Simulation summary

With DFT-HSE06, we obtain for Pt on Ti's site in tetragonal SrTiO3 (space group I4/mcm) (charge +1, spin 1/2, about C1 symmetry, nucleus: Pt with 6 O at 1.93 to 1.99 Å, part of the defect and with the most spin) (remark: transition-metal guests' couplings missed their lab check; much of the isotropic part may be the PAW potential's error; some of the distortion may be the host's own; the orbital term is left out, and may be large) a ¹⁹⁵Pt hyperfine A-tensor eigenvalue closest to zero of -403 MHz, a ¹⁹⁵Pt hyperfine A-tensor eigenvalue of intermediate magnitude of -408 MHz, a largest-magnitude principal ¹⁹⁵Pt HFCC of -1053 MHz and a core contribution to the ¹⁹⁵Pt Fermi-contact term (A1c) of -979 MHz.